Calculated properties

- CuGe2As3 (space group Cc): DFT (r2SCAN) Drude plasma energy ħΩ_p 0.82 eV, rms band velocity at the Fermi level 4.46 ×10⁵ m/s, ρ·λ 349 ×10⁻¹⁶ Ω m², ω_p,min 0.62 eV, ħω_p (max) 1.08 eV, ρλ product along the best axis 208 ×10⁻¹⁶ Ω m²
- LaNi2Sn (space group Pnma): DFT (r2SCAN) Drude plasma energy ħΩ_p 2.11 eV, rms band velocity at the Fermi level 2.88 ×10⁵ m/s, ρ·λ 34.1 ×10⁻¹⁶ Ω m², ω_p,min 1.70 eV, ħω_p (max) 2.70 eV, ρλ product along the best axis 20.7 ×10⁻¹⁶ Ω m²
- Fe2Sn3 (space group P-4c2): DFT (r2SCAN) Drude plasma energy ħΩ_p 0.52 eV, rms band velocity at the Fermi level 1.76 ×10⁵ m/s, ρ·λ 340 ×10⁻¹⁶ Ω m², ω_p,min 0.46 eV, ħω_p (max) 0.55 eV, ρλ product along the best axis 319 ×10⁻¹⁶ Ω m²
- Cu12Ge3Si (space group P4/mmm): DFT (r2SCAN) Drude plasma energy ħΩ_p 7.84 eV, rms band velocity at the Fermi level 9.79 ×10⁵ m/s, ρ·λ 8.11 ×10⁻¹⁶ Ω m², ω_p,min 7.75 eV, ħω_p (max) 7.89 eV, ρλ product along the best axis 7.94 ×10⁻¹⁶ Ω m²
- MgZn3Sb3 (space group R-3): DFT (r2SCAN) Drude plasma energy ħΩ_p 3.29 eV, rms band velocity at the Fermi level 5.84 ×10⁵ m/s, ρ·λ 28.8 ×10⁻¹⁶ Ω m², ω_p,min 2.54 eV, ħω_p (max) 3.60 eV, ρλ product along the best axis 24.1 ×10⁻¹⁶ Ω m²
- Ag2PrGe2 (space group I4/mmm): DFT (r2SCAN) Drude plasma energy ħΩ_p 4.33 eV, rms band velocity at the Fermi level 8.28 ×10⁵ m/s, ρ·λ 22.5 ×10⁻¹⁶ Ω m², ω_p,min 3.88 eV, ħω_p (max) 4.53 eV, ρλ product along the best axis 22.1 ×10⁻¹⁶ Ω m²
- Sc3HgO (space group Pm-3m): DFT (r2SCAN) Drude plasma energy ħΩ_p 2.97 eV, rms band velocity at the Fermi level 3.61 ×10⁵ m/s, ρ·λ 20.2 ×10⁻¹⁶ Ω m²
- ScPd6Pt (space group P4/mmm): DFT (r2SCAN) Drude plasma energy ħΩ_p 3.91 eV, rms band velocity at the Fermi level 2.99 ×10⁵ m/s, ρ·λ 11.9 ×10⁻¹⁶ Ω m², ω_p,min 3.75 eV, ħω_p (max) 3.98 eV, ρλ product along the best axis 11.8 ×10⁻¹⁶ Ω m²
- Sn2Co3Y (space group P6/mmm): DFT (r2SCAN) Drude plasma energy ħΩ_p 2.69 eV, rms band velocity at the Fermi level 3.00 ×10⁵ m/s, ρ·λ 21.4 ×10⁻¹⁶ Ω m², ω_p,min 2.34 eV, ħω_p (max) 3.29 eV, ρλ product along the best axis 15.0 ×10⁻¹⁶ Ω m²
- InIr4La8 (space group C2/m): DFT (r2SCAN) Drude plasma energy ħΩ_p 2.18 eV, rms band velocity at the Fermi level 2.62 ×10⁵ m/s, ρ·λ 29.1 ×10⁻¹⁶ Ω m², ω_p,min 1.79 eV, ħω_p (max) 2.64 eV, ρλ product along the best axis 20.9 ×10⁻¹⁶ Ω m²
- Ge13Si16P3 (space group P1): DFT (r2SCAN) Drude plasma energy ħΩ_p 2.04 eV, rms band velocity at the Fermi level 3.91 ×10⁵ m/s, ρ·λ 49.3 ×10⁻¹⁶ Ω m², ω_p,min 1.44 eV, ħω_p (max) 2.50 eV, ρλ product along the best axis 35.2 ×10⁻¹⁶ Ω m²
- Hf4RhIr3 (space group I4/mmm): DFT (r2SCAN) Drude plasma energy ħΩ_p 4.88 eV, rms band velocity at the Fermi level 5.09 ×10⁵ m/s, ρ·λ 11.1 ×10⁻¹⁶ Ω m², ω_p,min 3.91 eV, ħω_p (max) 5.29 eV, ρλ product along the best axis 9.77 ×10⁻¹⁶ Ω m²
- Ca3Co4P4 (space group I-43m): DFT (r2SCAN) Drude plasma energy ħΩ_p 2.27 eV, rms band velocity at the Fermi level 3.21 ×10⁵ m/s, ρ·λ 31.8 ×10⁻¹⁶ Ω m², spin polarisation of the current 98 %
- Ir3TaCa2 (space group P63/mmc): DFT (r2SCAN) Drude plasma energy ħΩ_p 3.97 eV, rms band velocity at the Fermi level 4.83 ×10⁵ m/s, ρ·λ 17.0 ×10⁻¹⁶ Ω m², ω_p,min 3.55 eV, ħω_p (max) 4.71 eV, ρλ product along the best axis 12.7 ×10⁻¹⁶ Ω m²
- Cr5FrTe8 (space group C2/m): r²SCAN+rVV10 Drude plasma energy ħΩ_p 0.97 eV, rms band velocity at the Fermi level 2.14 ×10⁵ m/s, ρ·λ 121 ×10⁻¹⁶ Ω m², ω_p,min 0.68 eV, ħω_p (max) 1.12 eV, ρλ product along the best axis 92.4 ×10⁻¹⁶ Ω m²
- ThMnCsS3 (space group Cmcm): r²SCAN+rVV10 Drude plasma energy ħΩ_p 1.28 eV, rms band velocity at the Fermi level 2.96 ×10⁵ m/s, ρ·λ 98.8 ×10⁻¹⁶ Ω m², ω_p,min 0.25 eV, ħω_p (max) 1.98 eV, ρλ product along the best axis 46.7 ×10⁻¹⁶ Ω m²